Calculated properties

With r²SCAN+D3(BJ), we obtain for Pd₃Nb₆S₁₆Br₂ (No. 1) (pair arrangement: intermediate) (remark: doubtful: the reference from which the result counts may be unsound) an E(pair) − E(isolated defects) of -0.216 eV.
Calculations on hafnium molybdenum germanide (Hf₁₀MoGe₅) (No. 6) (pair arrangement: intermediate) with r²SCAN+SOC (remark: doubtful: it includes the strain energy of another functional's geometry) yield an E(pair) − E(isolated defects) of 0.213 eV.
Calculations on aluminum cobalt silicide (AlCo₇Si₈) (No. 1) (widely separated impurity pair) with PET-OMat-S (machine-learned potential) yield an E(pair) − E(isolated defects) of 0.577 eV.
Calculations on Bi₂Si₃O₈Br (No. 1) (widely separated impurity pair) with r²SCAN+rVV10 (remark: doubtful: the cells may be in different spin or electronic states, so their differences needn't come from the stated change) yield an E(pair) − E(isolated defects) of -4.657 eV.
Calculations on intermetallic Pd₈TaIn₇ (No. 227) (widely separated impurity pair) with DFT (PBEsol) (remark: doubtful) yield an E(pair) − E(isolated defects) of 0.494 eV.
Calculations on Sr₄Ta₂PN₅ (No. 15) (widely separated impurity pair) with DFT (PBEsol) yield an E(pair) − E(isolated defects) of -0.435 eV.
Calculations on In₂B₂₅P₂₇ (No. 119) (pair arrangement: intermediate) with GFN1-xTB (tight binding) yield an E(pair) − E(isolated defects) of -0.965 eV.
Calculations on Cs₆Pt₃CP₅ (No. 1) (pair arrangement: intermediate) with DFT (PBEsol) yield an E(pair) − E(isolated defects) of -0.515 eV.
Calculations on CdIn5Ga2As6Sb2 (P1) (close pair) with MACE-MPA-0 (machine-learned potential) yield an E(pair) − E(isolated defects) of 0.202 eV.
With hybrid DFT (HSE06), we obtain for Sn6GaGe8C3 (Cm) (close pair) (remark: doubtful: it includes the strain energy of another functional's geometry) an E(pair) − E(isolated defects) of 0.025 eV.
Calculations on yttrium niobium carbide (Y₂Nb₁₆C₉) (No. 12) (pair arrangement: intermediate) with DFT (PBEsol) (remark: doubtful) yield an E(pair) − E(isolated defects) of -0.155 eV.
With hybrid DFT (HSE06), we obtain for strontium aluminum tin silicide (Sr₉Al₈SnSi₁₈) (No. 12) (near pair) (remark: doubtful: it includes the strain energy of another functional's geometry) an E(pair) − E(isolated defects) of 0.102 eV.
With PBEsol+D3, we obtain for ordered In₀.₁₂₅Ga₀.₈₇₅As₀.₁₂₅P₀.₈₇₅ (No. 6) (widely separated impurity pair) (remark: doubtful: it includes the strain energy of another functional's geometry) an E(pair) − E(isolated defects) of 0.082 eV.
Calculations on InSn₅Ge₆Si₄ (No. 1) (widely separated impurity pair) with DFT (r2SCAN) (remark: doubtful: the reference from which the result counts may be unsound) yield an E(pair) − E(isolated defects) of 0.156 eV.
Calculations on Y₃CuSnSeS₆ (No. 1) (pair arrangement: intermediate) with DFT (PBEsol) yield an E(pair) − E(isolated defects) of -0.046 eV.
With DFT (r2SCAN), we obtain for magnesium niobium carbide (Mg₂Nb₁₆C₉) (No. 12) (near pair) (remark: doubtful) an E(pair) − E(isolated defects) of -0.470 eV.
With DFT (PBEsol), we obtain for ordered ZnS₀.₂Te₀.₁Se₀.₇ (No. 1) (widely separated impurity pair) (remark: doubtful: the cell, or its vacuum, may be too small for this result) an E(pair) − E(isolated defects) of -0.033 eV.
With DFT (r2SCAN), we obtain for intermetallic Ni₈CrIn₇ (No. 227) (widely separated impurity pair) (remark: doubtful) an E(pair) − E(isolated defects) of 0.012 eV.
With rVV10, we obtain for indium iron selenide (In₇FeSe₈) (No. 8) (widely separated impurity pair) (remark: doubtful) an E(pair) − E(isolated defects) of -0.273 eV.
Calculations on CdCu5As2S6Se2 (P1) (close pair) with DFT (PBEsol) (remark: doubtful: the reference from which the result counts may be unsound) yield an E(pair) − E(isolated defects) of 0.037 eV.
With DFT (r2SCAN), we obtain for intermetallic Ru₂Al₁₁Pb (No. 1) (widely separated impurity pair) (remark: doubtful: the reference from which the result counts may be unsound) an E(pair) − E(isolated defects) of -0.158 eV.
Calculations on Nb2Sn4S6Se5Cl (P3m1) (far pair) with DFT (LDA) (remark: doubtful: it includes the strain energy of another functional's geometry) yield an E(pair) − E(isolated defects) of -0.064 eV.
With DFT (PBEsol), we obtain for NaSc7C6 (P21) (far pair) (remark: doubtful) an E(pair) − E(isolated defects) of 0.565 eV.
Calculations on ruthenium lead boride (Ru₈PbB₉) (No. 160) (near pair) with HSE12+SOC (remark: doubtful: it includes the strain energy of another functional's geometry) yield an E(pair) − E(isolated defects) of -3.721 eV.